## CrCs₂H₆Rb (space group #225)
r2SCAN meta-GGA results
electric field gradient V_zz at Cs: 0.008 ×10²¹ V/m²
η_Q(Cs): 0.00
unsigned quadrupole coupling constant (QCC) of Cs: 0.0006 MHz
highest nuclear quadrupole resonance frequency of cesium: 0.0001 MHz
electric field gradient V_zz at Rb: 0.009 ×10²¹ V/m²
η_Q(Rb): 0.00

## Al₉Ni₂ (space group #14)
r2SCAN meta-GGA results
second-order elastic constant C44: 65.6 GPa
second-order elastic constant C55: 43.3 GPa
second-order elastic constant C66: 61.3 GPa
second-order elastic constant C15: -8.1 GPa
second-order elastic constant C25: -3.8 GPa
second-order elastic constant C35: 9.0 GPa

## Co₃CrN₄ (space group #121)
r2SCAN meta-GGA results
second-order elastic constant C11: 205 GPa
second-order elastic constant C12: 148 GPa
second-order elastic constant C13: 148 GPa
second-order elastic constant C33: 220 GPa
second-order elastic constant C44: 77.8 GPa
second-order elastic constant C66: 72.7 GPa

## half-Heusler TiCoSb (space group F-43m)
r2SCAN meta-GGA results
energy above the convex hull: 0.0 meV/atom
cohesion energy: 4.64 eV/atom
density: 7.57 g/cc
formation energy with SOC: -0.655 eV/atom

## AlCrO₃ (space group #148)
r²SCAN+U results
second-order elastic constant C15: 33.6 GPa

## BaAu2SnSb (space group I-4m2)
r²SCAN+rVV10 results
electric field gradient V_zz at Sb: -16.0 ×10²¹ V/m²
η_Q(Sb): 0.00
unsigned quadrupole coupling constant (QCC) of Sb: 210 MHz
highest nuclear quadrupole resonance frequency of antimony: 63.1 MHz

## Bi₂MnNa₃Se₆ (space group #2)
r²SCAN+rVV10 results
net magnetic moment μ: 0.33 μB per atom

## LaTe2 (space group Immm)
r²SCAN+rVV10 results
shortest Te–Te distance: 2.77 Å
minimum lanthanum–tellurium bond distance d_min: 3.16 Å

## TlCuAmSe3 (space group Cmcm)
r²SCAN+rVV10 results
V/N: 25.6 Å³/atom

## Fe₅Ir₄ (space group #139)
r2SCAN meta-GGA results
Fermi-level density of states g(E_F) in the presence of SOC: 0.75 per eV per atom
cohesive energy including spin-orbit coupling: 5.46 eV/atom

## Hf₆NP₂ (space group #12)
r2SCAN meta-GGA results
interband part of Im ε(ω) at a photon energy of 0.5 eV: 56
interband part of Im ε(ω) at a photon energy of 0.75 eV: 41
interband part of Im ε(ω) at a photon energy of 1 eV: 26
interband part of Im ε(ω) at a photon energy of 1.25 eV: 23
interband part of Im ε(ω) at a photon energy of 1.5 eV: 22
interband part of Im ε(ω) at a photon energy of 2 eV: 19

## Ge₂Ti₂W (space group #127)
r2SCAN meta-GGA results
K_0: 177 GPa

## CoFeNiO₄ (space group #74)
r²SCAN+U results
effective hole mass parallel to b: 0.77 m₀
hole effective mass along the a axis: 4.3 m₀
m_h* (∥ c): 16 m₀

## CaF₄V (space group #109)
r²SCAN+U results
valence-band effective DOS at 300 K: 2.2e+21 cm⁻³
splitting between the top valence band and the next same-spin band: 0.00 eV

## Br₈CrRb₃Tl₃ (space group #12)
r²SCAN+U+rVV10 results
V/N: 38.8 Å³/atom

## La₂PdRhZn (space group #11)
r2SCAN meta-GGA results
reflectance at a wavelength of 450 nm: 50 %
reflectance at a wavelength of 550 nm: 50 %
reflectance at a wavelength of 633 nm: 49 %
reflectance at a wavelength of 650 nm: 49 %

## AgGe₂HfO₇ (space group #5)
r2SCAN meta-GGA results
splitting between the top valence band and the next same-spin band: 0.28 eV

## AsNiO₅Zn (space group #62)
r²SCAN+U shifted to the HSE06 gap results
static refractive index n(0): 2.12
electronic contribution to the dielectric constant: 4.48
refractive index n (λ = 589 nm): 2.37
zero-frequency electronic birefringence Δn(0): 0.274
Δn at 589 nm: 0.432
photon energy at which the direct absorption coefficient reaches 1 μm⁻¹: 2.31 eV

## (C₆H₁₀O₄N₂)Cl₂ (space group #2)
HSE06 hybrid DFT results
calculated minimum direct energy gap: 4.38 eV
calculated band-gap energy (incl. SOC): 4.31 eV

## TeZr₂ (space group #12)
r2SCAN meta-GGA results
second-order elastic constant C46: 1.7 GPa

## SrNiGe2 (space group R-3m)
r2SCAN meta-GGA results
interband part of Im ε(ω) at a photon energy of 0.5 eV: 16
interband part of Im ε(ω) at a photon energy of 0.75 eV: 19
interband part of Im ε(ω) at a photon energy of 1 eV: 13
interband part of Im ε(ω) at a photon energy of 1.25 eV: 13
interband part of Im ε(ω) at a photon energy of 1.5 eV: 16
interband part of Im ε(ω) at a photon energy of 2 eV: 11

## CoMn₂Pd (space group #123)
r2SCAN meta-GGA results
reflectance at a wavelength of 450 nm: 47 %
reflectance at a wavelength of 550 nm: 44 %
reflectance at a wavelength of 633 nm: 48 %
reflectance at a wavelength of 650 nm: 49 %

## GaTi₂ (space group #194)
r2SCAN meta-GGA results
shear elastic modulus: 71.2 GPa
modulus of elasticity: 178 GPa
ν: 0.25
density: 5.68 g/cc
bulk modulus: 118 GPa
A^U: 0.13

## Br₆ClSV₃ (space group #8)
r²SCAN+U+rVV10 results
valence band edge splitting ΔE_v between spin channels: 0.58 eV
energy separation between the spin-up and spin-down conduction band minima: 1.05 eV